First-principles data

crystal	symmetry	functional	remark	highest Γ-point phonon frequency [cm⁻¹]
digallium pentatelluride (Ga$_2$Te$_5$)	Cmc2$_1$	PET-OMat-S+D3(BJ) (machine-learned potential)	without LO-TO splitting	240
Sn$_3$GeSi$_2$	Imm2	PET-OMAD-S (machine-learned potential)	without LO-TO splitting	336